Simulation summary

- hexagonal La2O3 (P-3m1), N on O's site next to a vacancy of O: HSE (remark: the host may rearrange around N_O–v_O(+8); N_O–v_O(+8) may not be converged; the host may rearrange around N_O(+7); N_O(+7) may not be converged; a level of N_O–v_O may be missing) E_b (> 0 is attractive) for Fermi level at the host's own trapped hole's level -1.25 eV
- double perovskite calcium magnesium tungstate, W vacancy: r2SCAN with HSE06 band edges (remark: further charges may be stable) unpaired-spin count for q = -4 0.00, unpaired-spin count for q = -5 1, unpaired-spin count for q = -6 0.00
- ordered Ta0.5Nb0.5Mn(100) surface (P4/mmm, tetragonal), a half-occupied layer of Mn termination above TaNb: r²SCAN surface formation energy 3.62 J/m^2
- ordered Mg0.25Zn0.75S (I-42m, tetragonal), Li substitutional on Zn, Wyckoff 4d, x = 0, y = 0.5, z = 0.25: r2SCAN with HSE06 band edges (remark: further charges may be stable) E(-1/0) - E_VBM 0.58 eV, E_CBM - E(-1/0) 3.04 eV
- Sr3SbBO3 (P63/mmc), Si on B's site, in the growth that favours it most: r2SCAN with HSE06 band edges formation energy (E_F = E_g/2) 1.42 eV
- X1-lutetium orthosilicate, Mg substitutional on Lu, 4e site (0.03, 0.12, 0.23): r2SCAN with HSE06 band edges (remark: further charges may be stable) 0–0 transition energy for electron capture starting from charge state 0 5.37 eV, lattice relaxation energy for electron capture by the 0 charge state 1.50 eV, mean energy of the phonons coupled to electron capture by a center of charge 0 48 meV, lower bound to the Huang-Rhys S factor for electron capture at a centre in charge state 0 30.9, classical activation energy for non-radiative electron capture by a centre of charge 0 2.50 eV, photoluminescence peak energy for radiative recombination of a conduction-band electron with the defect in charge state 0 3.87 eV
- SrMg2Pd(100) surface (Cmcm, orthorhombic), SrMg2Pd termination above SrMg2Pd: r²SCAN electron work function 3.09 eV
- Ba3B6O11F2 (P21), neutral F vacancy, site 2a at 0.37 0.93 0.39, F-rich: r²SCAN defect formation enthalpy ΔH_f 6.62 eV
- Al4SiC4 (P63mc, hexagonal), interstitial H atom: HSE E(-1/+1) - E_VBM 1.22 eV, E_CBM - E(-1/+1) 0.72 eV
- AgAl0.625Ga0.375Se2 (I-42d), random alloy: r²SCAN ΔH_f -0.67 eV/atom
- CdZnS2 (Pmc21), S vacancy, site 2a at 0 0.18 0.39: DD-RSH-CAM (remark: further charges may be stable) E(0/+2) - E_VBM 1.74 eV, E_CBM - E(0/+2) 1.52 eV
- alpha-quartz silicon(IV) oxide (P3221, trigonal), complex formed by a S substitutional on O and the Si vacancy: PBE0 (remark: S_O(+2) may not be converged; the host may rearrange around S_O(+2)) E_b (> 0 is attractive) for S_O•• + V_Si× -> (S_O-V_Si)•• 12.85 eV
- Sc2SbSe(101) surface (Pmmn, orthorhombic), SbSe termination above 2 Sc: r²SCAN outward relaxation of surface Sb atoms relative to the slab center 0.07 Å, outward relaxation of surface Se atoms relative to the slab center -0.16 Å
- wurtzite GaN (P63mc), As on N's site next to Li on Ga's site: HSE (remark: As_N–Li_Ga(+4) can rearrange into a lower defect; As_N–Li_Ga(+4) may not be converged; As_N–Li_Ga can rearrange into a lower defect; a lower state of As_N–Li_Ga(+4) may be missing; shallow levels aren't counted) max. stable charge state 4 e
- monoclinic dysprosium(III) oxide (C2/m, monoclinic), Zr substitutional on Dy, most favourable growth environment for this defect, position 4i, (x, y, z) = (0.47, 0, 0.19): r2SCAN with HSE06 band edges (remark: further charges may be stable) formation energy (E_F = E_g/2) -1.34 eV
- half-Heusler ZrRhBi(100) surface, a half-occupied layer of Rh termination above ZrBi: r²SCAN outward relaxation of surface Rh atoms relative to the slab center -0.38 Å
- scandium orthovanadate (Cmcm, orthorhombic), Co substitutional on Sc: r2SCAN with HSE06 band edges (remark: further charges may be stable) spectral width of the emission at T = 300 K (e⁻ capture, initial q = +1) 0.55 eV
- ZnInSbF6 (P3, trigonal): r2SCAN+rVV10 energy above hull (E_hull) 199 meV/atom, cohesive energy (E_coh) 3.69 eV/atom, D_calc 4.76 g/cm3, formation energy per atom including spin-orbit coupling -2.301 eV/atom
- (Ga0.9585Co0.0415)2O3 (C2/m, monoclinic), disordered solid solution: r²SCAN mean nearest-neighbour Ga–O distance 1.93 Å, mean nearest-neighbour Co–O distance 1.94 Å
- TiMnSi2 (Pbam), (100) surface, ending in Ti3Si2 over 2 Si: r²SCAN atom-projected moment m of the Mn atoms closest to the surface 3.09 Bohr magnetons
- PdSeO3 (P21/m), interstitial Pd, in equilibrium with the phases into which the crystal would decompose: r2SCAN+rVV10 with HSE06 band edges formation energy (E_F = E_g/2) 1.77 eV
- Lu3AlO6 (Cmc21, orthorhombic), Al interstitial: r2SCAN with HSE06 band edges E(0/+1) - E_VBM 5.08 eV, E_CBM - E(0/+1) 0.71 eV
- As2Se3 (C2/m), Dy on As's site, site 4i at 0.3 0 0.86, in the growth that favours it most: r2SCAN+rVV10 with HSE06 band edges formation energy (E_F = E_g/2) 0.51 eV
- BiGaTeO6 (P312, trigonal), electron trapped by its own lattice distortion: r²SCAN trapping energy 0.61 eV, trap level below the conduction band edge 1.93 eV, lattice distortion energy 1.32 eV, activation energy for hopping 0.43 eV